DFT results

clean In2O3(111) (bixbyite, space group Ia-3), C atom (in CHO2; bonded to H and 2 O) of reacted HCOOH (split into CHO2 (on In) and H (on O)), coverage 0.56 × 10¹⁴ cm⁻²; r2SCAN ΔSCF on r2SCAN+rVV10 geometries (remark: other products may be lower; less sure, as electrons probably drifted into a level that the hole pulls down); core-level C 1s binding energy (from the vacuum level of the adsorbate-free surface, calibrated to one measured line) 293.91 eV
clean Mo(110), C atom (bonded to H, 2 C and Hf; one of 7 alike) of intact adsorbed Hf(MeCp)2Me(OMe), coverage 0.65 × 10¹⁴ cm⁻²; PBEsol ΔSCF on r2SCAN+rVV10 geometries (remark: its lab check passed, but had no case like this; partly dissociated, with a bond stretched by over 18%; at best metastable, as a reacted form is lower); core-level C 1s binding energy (from the Fermi level, calibrated to one measured line) 284.80 eV
bare (110) face of GaAs, C atom (bonded to H and 2 O) of intact adsorbed HCOOH, coverage 0.74 × 10¹⁴ cm⁻²; r2SCAN ΔSCF on r2SCAN+rVV10 geometries (remark: its lab check passed, but had no case like this; less sure, as electrons probably drifted into a level that the hole pulls down); core-level C 1s binding energy (from the vacuum level of the adsorbate-free surface, calibrated to one measured line) 293.50 eV
bare rutile TiO2(110), C atom (in C2H3O2; bonded to 3 H and C) of reacted acetic acid (split into C2H3O2 (on Ti) and H (on O)), coverage 0.87 per nm²; PBEsol ΔSCF on r2SCAN+rVV10 geometries (remark: other products may be lower); core-level C 1s binding energy (from the vacuum level of the adsorbate-free surface, calibrated to one measured line) 291.15 eV
dimerized Si(100) (2×1) fully covered by OH/H pairs, one per dimer, with the OH groups in line along one side of the row, C atom (in a molecule with no bond to the surface; bonded to H, O and C) of intact adsorbed benzaldehyde, coverage 0.85 × 10¹⁴ cm⁻²; HSE06 ΔSCF on r2SCAN+rVV10 geometries (remark: its lab check passed, but had no case like this; the surface is metastable, as it has a lower form; at best metastable, as a reacted form is lower; less sure, as electrons probably drifted into a level that the hole pulls down; a charge-transfer final state, so the main line may lie higher); core-level C 1s binding energy (from the vacuum level of the adsorbate-free surface, calibrated to one measured line) 291.68 eV
distorted cubic TaN(100) without adsorbates, C atom (in CF2; bonded to 2 F, and to 2 Ta of the surface) of reacted CF3 (split into CF2 (on Ta) and F (on Ta)), coverage 0.65 × 10¹⁴ cm⁻²; RPBE ΔSCF on r2SCAN+rVV10 geometries (remark: its lab check passed, but had no case like this; the thin slab distorts; the surface is metastable, as it has a lower form; the slab is probably too thin, so it may be 0.4 eV off; other products may be lower); core-level C 1s binding energy (from the Fermi level, calibrated to one measured line) 285.90 eV
OH-terminated α-cristobalite SiO2(101) bearing 4.9 single Si–OH groups per square nanometer, C atom (in C6H17N3Zr; bonded to 2 H, N and Zr) of the adsorbed product of the step O-Zr(NMe2)3* + O → O-Zr(NMe2)2(NMeCH2)* + OH (earlier: Zr(NMe2)4 binds at O-H and loses NMe2 as HNMe2), coverage 0.61 × 10¹⁴ cm⁻²; HSE06 ΔSCF on r2SCAN+rVV10 geometries (remark: its lab check passed, but had no case like this; the product may have lower forms; less sure, as electrons probably drifted into a level that the hole pulls down); core-level C 1s binding energy (from the vacuum level of the adsorbate-free surface, calibrated to one measured line) 289.83 eV
bare β-Si3N4(10-10), C atom (bonded to 3 H and Si; C-Si 1.87 Å) of intact adsorbed SiMe3(NMe2), coverage 0.76 per nm²; r2SCAN ΔSCF on r2SCAN+rVV10 geometries (remark: its lab check passed, but had no case like this; a bond of the surface opens); core-level C 1s binding energy (from the vacuum level of the adsorbate-free surface, calibrated to one measured line) 290.85 eV
ZnO(10-10) (wurtzite), fluorinated, 11.9 F per square nanometre, C atom (in C2H6Ga; bonded to 3 H and Ga; one of 2 alike) of reacted GaMe3 (split into C2H6Ga (on F and O) and CH3 (on Zn)), coverage 0.75 × 10¹⁴ cm⁻²; PBEsol ΔSCF on r2SCAN+rVV10 geometries (remark: its lab check passed, but had no case like this; the surface is metastable, as it has a lower form; other products may be lower); core-level C 1s binding energy (from the vacuum level of the adsorbate-free surface, calibrated to one measured line) 289.77 eV
hydroxylated monoclinic HfO2(-111), with 2.3 terminal OH, 2.3 bridging OH and 2.3 H2O per nm², C atom (bonded to 2 H, N and C; one of 4 alike) of intact adsorbed Hf(NEtMe)4, coverage 0.76 per nm²; PBEsol ΔSCF on r2SCAN+rVV10 geometries (remark: its lab check passed, but had no case like this; at best metastable, as a reacted form is lower; a bond of the surface opens); core-level C 1s binding energy (from the vacuum level of the adsorbate-free surface, calibrated to one measured line) 289.98 eV
clean Y2O3(111) (bixbyite, space group Ia-3), C atom (in C2H5S; bonded to 2 H, C and S) of reacted EtSH (split into C2H5S (on Y) and H (on O)), coverage 0.52 × 10¹⁴ cm⁻²; r2SCAN ΔSCF on r2SCAN+rVV10 geometries (remark: its lab check passed, but had no case like this; other products may be lower); core-level C 1s binding energy (from the vacuum level of the adsorbate-free surface, calibrated to one measured line) 290.18 eV
Pt(111), with a quarter layer of O in fcc hollows (2×2), C atom (in C9H9O3Ru; bonded to 2 H, C and Ru; C-C 1.43 Å, C-Ru 2.18 Å) of the adsorbed product of the step Ru(dmbd)(CO)3 → C9H9O3Ru* + H* (Ru(dmbd)(CO)3 dissociates at a C-H bond of one of the diene's methyls; dmbd = 2,3-dimethylbutadiene), coverage 0.94 per nm²; r2SCAN ΔSCF on r2SCAN+rVV10 geometries (remark: its lab check passed, but had no case like this; the program warned about the relaxation's electronic state; the product may have lower forms); core-level C 1s binding energy (from the Fermi level, calibrated to one measured line) 283.76 eV
clean (010) face of orthorhombic NiSi (Pnma, shortest axis b), C atom (bonded to O and Co, and to Ni of the surface; one of 2 alike) of intact adsorbed dicobalt hexacarbonyl tert-butylacetylene, coverage 0.44 × 10¹⁴ cm⁻²; PBEsol ΔSCF on r2SCAN+rVV10 geometries (remark: its lab check passed, but had no case like this; the thin slab distorts; the surface is metastable, as it has a lower form; partly dissociated, with a bond stretched by over 18%; a bond of the surface opens); core-level C 1s binding energy (from the Fermi level, calibrated to one measured line) 285.80 eV
beta-Ga2O3 (010) (clean surface), C atom (in C4H10AlO; bonded to H, O and 2 C) of reacted AlMe2(OiPr) (split into C4H10AlO (on Ga and O) and CH3 (on Ga)), coverage 0.73 × 10¹⁴ cm⁻²; r2SCAN ΔSCF on r2SCAN+rVV10 geometries (remark: its lab check passed, but had no case like this; the surface is metastable, as it has a lower form; other products may be lower); core-level C 1s binding energy (from the vacuum level of the adsorbate-free surface, calibrated to one measured line) 291.91 eV
unpassivated diamond (100) 2×1 with symmetric dimers, surface C atom (bonded to H and 3 C; 0.1 Å above the adsorbate-free surface's top heavy atom) beside reacted acetic acid (split into C2H3O2 (on C) and H (on C)), coverage 0.99 × 10¹⁴ cm⁻²; PBEsol ΔSCF on r2SCAN+rVV10 geometries (remark: other products may be lower); core-level C 1s binding energy (from the vacuum level of the adsorbate-free surface, calibrated to one measured line) 290.33 eV; core-level C 1s binding-energy shift (relative to the substrate's own line) -0.73 eV
non-crystalline Ta2O5 carrying 4.7 OH per nm² of surface, C atom (in C6H18N3Zr; bonded to 3 H and N; one of 6 alike) of the adsorbed product of the step O-H* + Zr(NMe2)4 → O-Zr(NMe2)3* + HNMe2, coverage 0.79 × 10¹⁴ cm⁻²; r2SCAN ΔSCF on r2SCAN+rVV10 geometries (remark: its lab check passed, but had no case like this; one small patch, and a learned potential made the glass; the surface is metastable, as it has a lower form; the product may have lower forms); core-level C 1s binding energy (from the vacuum level of the adsorbate-free surface, calibrated to one measured line) 290.17 eV
Ru(0001), with a full layer of H in fcc hollows, C atom (bonded to 2 H and C, and to 2 Ru of the surface) of intact adsorbed C2H2, coverage 0.99 per nm²; PBEsol ΔSCF on r2SCAN+rVV10 geometries (remark: at best metastable, as a reacted form is lower; a bond of the surface opens); core-level C 1s binding energy (from the Fermi level, calibrated to one measured line) 284.06 eV
bare (110) face of RuAl, C atom (bonded to H, 2 C and Co, and to Ru of the surface) of intact adsorbed CoCp2, coverage 1.00 × 10¹⁴ cm⁻²; PBEsol ΔSCF on r2SCAN+rVV10 geometries (remark: its lab check passed, but had no case like this; partly dissociated, with a bond stretched by over 18%; may be in another magnetic state; at best metastable, as a reacted form is lower); core-level C 1s binding energy (from the Fermi level, calibrated to one measured line) 284.32 eV
hydroxylated (-111) surface of monoclinic ZrO2 with 4.5 bridging OH groups per nm², C atom (bonded to 3 H and Pt; one of 3 alike) of intact adsorbed Pt(MeCp)Me3, coverage 0.75 × 10¹⁴ cm⁻²; r2SCAN ΔSCF on r2SCAN+rVV10 geometries (remark: its lab check passed, but had no case like this); core-level C 1s binding energy (from the vacuum level of the adsorbate-free surface, calibrated to one measured line) 288.70 eV
hydroxylated α-Al2O3(0001) surface with 15.3 bridging OH groups per nm², C atom (in C2H5Al; bonded to 3 H and Al) of the adsorbed product of the step O-AlMe2* + O → O-AlMe(CH2)* + OH (earlier: AlMe3 monomer binds at O-H and loses Me as CH4), coverage 0.73 × 10¹⁴ cm⁻²; PBEsol ΔSCF on r2SCAN+rVV10 geometries (remark: its lab check passed, but had no case like this; the product may have lower forms); core-level C 1s binding energy (from the vacuum level of the adsorbate-free surface, calibrated to one measured line) 287.69 eV
clean Cu(111), C atom (in C2H6Al; bonded to 3 H and Al; one of 2 alike) of the adsorbed product of the step AlMe3 → AlMe2* + Me*, coverage 1.14 × 10¹⁴ cm⁻²; RPBE ΔSCF on r2SCAN+rVV10 geometries (remark: its lab check passed, but had no case like this; the product may have lower forms); core-level C 1s binding energy (from the Fermi level, calibrated to one measured line) 283.14 eV
bare zinc-blende ZnS(110), C atom (bonded to 3 H and C) of intact adsorbed acetic acid, coverage 0.82 × 10¹⁴ cm⁻²; HSE06 ΔSCF on r2SCAN+rVV10 geometries (remark: its lab check passed, but had no case like this); core-level C 1s binding energy (from the vacuum level of the adsorbate-free surface, calibrated to one measured line) 291.21 eV
p(2×2) asymmetric-dimer reconstruction of clean Ge(100), C atom (bonded to 3 H and C) of intact adsorbed BuSH, coverage 0.78 × 10¹⁴ cm⁻²; HSE06 ΔSCF on r2SCAN+rVV10 geometries (remark: its lab check passed, but had no case like this); core-level C 1s binding energy (from the vacuum level of the adsorbate-free surface, calibrated to one measured line) 289.62 eV
bare (100) face of TiN, C atom (in C4H13N2Si; bonded to 3 H and N; one of 4 alike) of the adsorbed product of the step SiH(NMe2)3 → SiH(NMe2)2* + NMe2*, coverage 0.86 × 10¹⁴ cm⁻²; r2SCAN ΔSCF on r2SCAN+rVV10 geometries (remark: its lab check passed, but had no case like this; the program warned about the relaxation's electronic state; the product may have lower forms; the hole is probably overscreened in this small cell; a charge-transfer final state, so the main line may lie higher); core-level C 1s binding energy (from the Fermi level, calibrated to one measured line) 286.86 eV
clean C54 TiSi2(001) surface, C atom (bonded to H, 2 C and Hf, and to Ti of the surface) of intact adsorbed HfCp(NMe2)3, coverage 0.64 × 10¹⁴ cm⁻²; PBEsol ΔSCF on r2SCAN+rVV10 geometries (remark: its lab check passed, but had no case like this; the thin slab distorts; the surface is metastable, as it has a lower form; partly dissociated, with a bond stretched by over 18%; at best metastable, as a reacted form is lower); core-level C 1s binding energy (from the Fermi level, calibrated to one measured line) 284.49 eV
clean Pd(111), C atom (in C2H6Al; bonded to 3 H and Al) of the adsorbed product of the step AlMe3 → AlMe2* + Me*, coverage 0.95 × 10¹⁴ cm⁻²; RPBE ΔSCF on r2SCAN+rVV10 geometries (remark: its lab check passed, but had no case like this; the product may have lower forms); core-level C 1s binding energy (from the Fermi level, calibrated to one measured line) 283.38 eV
clean W(110), C atom (in C5H13O2Si; bonded to 3 H and C) of reacted Si(nPr)(OMe)3 (split into C5H13O2Si (on W) and CH3O (on W)), coverage 0.67 × 10¹⁴ cm⁻²; r2SCAN ΔSCF on r2SCAN+rVV10 geometries (remark: its lab check passed, but had no case like this; other products may be lower; the hole is probably overscreened in this small cell; a charge-transfer final state, so the main line may lie higher); core-level C 1s binding energy (from the Fermi level, calibrated to one measured line) 285.38 eV